Compound	Symmetry	Method	Energy of formation [eV/atom]
Ba2SrSeO6	Fm-3m	r²SCAN	-2.3
ordered CdTe0.8S0.2	R3m	r²SCAN+rVV10	-0.5